Simulation summary

reaction Cu(Cp)* + H* → Cu* + CpH* on Al/Cu-terminated θ-CuAl2(101) by rev-vdW-DF2 (remark: the saddle is only one stage's, and another may be higher; DFT didn't follow the whole path) → Cu-C bond length in the transition state (breaking bond) 2.25 Å, carbon-hydrogen distance in the activated complex (bond being formed) 1.49 Å, magnitude of the TS imaginary frequency with the slab atoms held fixed 748 cm⁻¹, net charge on the adsorbate at the saddle point (Bader partitioning) -1.07 e, E_ZPE(TS) − E_ZPE(IS) -0.06 eV